[HSE06 hybrid DFT] tetragonal Co-Ga compound Co3Ga (space group I4/mmm, No. 139): N(E) within ~0.2 eV of EF = 0.358 states/eV per atom, spin polarization around the Fermi energy = -30.23 %, largest local magnetic moment (spin contribution) = 1.752 Bohr magnetons
[WC] trigonal In-Al compound InAl2 (space group P-3m1, No. 164): N(E) within ~0.2 eV of EF = 0.426 states/eV per atom, mean carrier speed at the Fermi energy = 13.00 10⁵ m/s
[GGA-PBEsol] monoclinic Ta-Nb-Mo compound Ta2NbMo8 (space group C2/m, No. 12), (100)-oriented surface, slab thickness = 7.8 Å: N(E) within ~0.2 eV of EF = 1.034 states/eV per atom
[SOGGA] tetragonal Ti-Ta compound TiTa8 (space group I4/mmm, No. 139), (110)-oriented surface, slab thickness = 13.9 Å: N(E) within ~0.2 eV of EF = 1.388 states/eV per atom
[HSE06 hybrid DFT] IrNi4 (space group I4/m): N(E) within ~0.2 eV of EF = 0.412 states/eV per atom, spin polarization around the Fermi energy = -42.95 %, largest local magnetic moment (spin contribution) = 0.954 Bohr magnetons
[DFT-LDA] trigonal In-Sn compound In2Sn7 (space group P-31m, No. 162): N(E) within ~0.2 eV of EF = 0.440 states/eV per atom
[GGA-PBEsol] tetragonal Ru-Zn-Al compound Ru2ZnAl3 (space group P4/mmm, No. 123), (101)-oriented surface, slab thickness = 11.7 Å: N(E) within ~0.2 eV of EF = 0.356 states/eV per atom
[HSE06 hybrid DFT] cubic tungsten manganese silicide (WMn2Si) (space group Fm-3m, No. 225), (110)-oriented surface, slab thickness = 10.1 Å: N(E) within ~0.2 eV of EF = 0.220 states/eV per atom, spin polarization around the Fermi energy = -1.00 %, largest local magnetic moment (spin contribution) = 3.233 Bohr magnetons
[r2SCAN meta-GGA] monoclinic La-Pd-In compound La2PdIn2 (space group C2/m, No. 12), (110)-oriented surface, slab thickness = 11.2 Å: N(E) within ~0.2 eV of EF = 0.778 states/eV per atom
[r2SCAN meta-GGA] tetragonal rhodium cobalt phosphide (RhCoP) (space group P4/nmm, No. 129), (101)-oriented surface, slab thickness = 9.0 Å: N(E) within ~0.2 eV of EF = 0.693 states/eV per atom, spin polarization around the Fermi energy = -30.63 %, largest local magnetic moment (spin contribution) = 1.389 Bohr magnetons
[r2SCAN meta-GGA] orthorhombic Cu-Zn compound Cu2Zn3 (space group Fdd2, No. 43), (010)-oriented surface, slab thickness = 9.2 Å: N(E) within ~0.2 eV of EF = 0.312 states/eV per atom
[r2SCAN meta-GGA] cubic gold indium antimonide (AuInSb) (space group F-43m, No. 216), (110)-oriented surface, slab thickness = 4.7 Å: N(E) within ~0.2 eV of EF = 0.439 states/eV per atom
[HISS+SOC] Ba2Sr3Ca4 (space group C2/m), (001) surface, 8.6 Å film: N(E) within ~0.2 eV of EF = 1.211 states/eV per atom
[HSE06 hybrid DFT] V7Pt (space group I4/mmm), (100) surface, 4.2 Å film: N(E) within ~0.2 eV of EF = 1.095 states/eV per atom
[GGA-PBEsol] Sr4Ca3, (110) film, about 10 Å thick ({110} on the underlying cubic axes): N(E) within ~0.2 eV of EF = 1.337 states/eV per atom
[HSE06 hybrid DFT] hexagonal Hf2CBi (space group P6_3/mmc, No. 194), (11-20)-oriented surface, slab thickness = 6.8 Å (remark: doubtful): N(E) within ~0.2 eV of EF = 0.386 states/eV per atom